{"compound": "the gas-phase protolysis TiCl4 + CH3SH → Ti(CH3S)Cl3 + HCl", "method": "ωB97X-D3(BJ)", "r(Ti–Cl) of the reacting bond in the first reactant [angstrom]": 2.16, "Mayer bond order of the first reactant's reacting titanium–chlorine bond": 1.20, "Hirshfeld charge q_Ti in reactant 1 [e]": 0.42, "r(H-S) for the reacting bond of reactant 2 [angstrom]": 1.34, "Mayer bond order in reactant 2 of the H–S bond involved in the reaction": 0.98}